DFT results

Compound  Space group  Theory  Separation of the two highest valence bands in the VBM spin channel [eV]
CsHgNiCl$_6$  C2  r²SCAN+U+rVV10  0.01